DFT results

[DFT (r2SCAN)] interstitial O in amorphous InGaZnO4, at a site where it rests at charge 0 as a peroxide ion, with O bonded to Ga at 1.94 Å, In at 2.21 Å, and O bonded to In at 2.10 Å, Zn at 2.17 Å (remark: a learned potential made the glass; not checked against measurements, and a related check on crystals missed; a single hole may be bound too weakly; one site in one model): effective correlation energy U = 0.37 eV